Simulation summary

Formula; Case; Functional; Remark; Result
hydroxylated monoclinic HfO2(001), with 7.6 bridging OH per nm², after adsorbing 3.8 HF per nm²; 1.05 nm² cell; r²SCAN+rVV10; -; "avg. Bader partial charge, added F on 1 Hf -0.77 e; mean F-Hf bond length for added fluorine bonded to 1 Hf 1.991 Å"
Co(0001) (clean surface); Cl atom (bonded to 3 Co of the surface) of the adsorbed product of the step HfCl4 → HfCl3* + Cl*, adsorbate coverage of 1.19 per nm²; RPBE ΔSCF on r²SCAN+rVV10 geometries; "its lab check passed, but had no case like this; the product may have lower forms"; Cl 2p3/2 binding energy (referenced to the Fermi level, calibrated to one measured line) 198.66 eV
BHOC(CH3)(CHC(CH3)(O)) adsorbed on Ir(211); -; rev-vdW-DF2; -; "net charge of the adsorbed species by Bader analysis 0.00 e; Δφ on adsorption at 1.09 nm² per adsorbate -0.94 eV; highest harmonic vibrational frequency of the adsorbate 3062 cm⁻¹"
gaseous CH2BrI; name: bromoiodomethane; binary-encounter-Bethe (BEB) theory on Hartree-Fock orbitals with an ωB97M-V threshold; not checked against measurements; "peak total electron-impact ionisation cross-section 11.7 Å²; electron impact energy at maximum σ_ion 60 eV"